Calculated properties

HSE06 run on alpha-quartz GeO2, Si(Ge)–Al(Ge) pair, charge 0, spin 1/2, about C1 symmetry, nucleus: Ge with 4 O at 1.73 to 1.75 Å, 3.72 Å from the atom with the most spin (remark: HSE06, which gave the structure, may spread the hole too far) finished: ⁷³Ge NQCC (eQV_zz/h) = -14.0 MHz, asymmetry parameter η = 0.70, net unpaired spin inside the atomic Voronoi polyhedron = 0.000 electrons
r2SCAN on HSE06 geometries run on cubic Y2O3 [Ia-3], Ge on Y's site next to Ge on Y's site, charge -1, spin 1/2, on the Y site with 6 O at a mean 2.28 Å and the Y site with 6 O at a mean 2.28 Å, about C1 symmetry, nucleus: Ge with 3 O at 1.92 to 2.03 Å, part of the defect, 3.73 Å from the atom with the most spin (remark: this charge is never the stable one) finished: ⁷³Ge NQCC (eQV_zz/h) = 61.2 MHz, net unpaired spin inside the atomic Voronoi polyhedron = 0.001 electrons
r2SCAN on HSE06 geometries run on AlN, Zr(Al)–Ge(Al) pair, charge -1, spin 1/2, about Cs symmetry, nucleus: Ge with 3 N at 1.98 to 2.00 Å and 1 Zr at 2.60 Å, part of the defect, 2.6 Å from the atom with the most spin finished: ⁷³Ge NQCC (eQV_zz/h) = 63.6 MHz, net unpaired spin inside the atomic Voronoi polyhedron = 0.129 electrons
HSE06 run on A-La2O3, Ge(La)–Ge(La) pair, charge -1, spin 1/2, about C1 symmetry, nucleus: Ge with 3 O at 1.78 to 1.82 Å, part of the defect and with the most spin (remark: this charge is never the stable one) finished: ⁷³Ge NQCC (eQV_zz/h) = 16.3 MHz, asymmetry parameter η = 0.29, net unpaired spin inside the atomic Voronoi polyhedron = 0.507 electrons, net s-electron spin within the atom's projector augmented-wave sphere = 0.146 electrons, N_p↑ − N_p↓ in the atom's PAW sphere = 0.160 electrons, d-orbital spin population in the atom's PAW sphere = 0.011 electrons
DD-PBE0 on HSE06 geometries run on β-Ga2O3 [C2/m], Ca on Ga's site next to Ge on Ga's site, charge +1, spin 1/2, on the Ga site with 4 O at a mean 1.84 Å and the Ga site with 6 O at a mean 2.00 Å, about C1 symmetry, nucleus: Ge with 4 O at 1.73 to 1.77 Å, part of the defect, 4.85 Å from the atom with the most spin finished: ⁷³Ge NQCC (eQV_zz/h) = -29.3 MHz, net unpaired spin inside the atomic Voronoi polyhedron = 0.000 electrons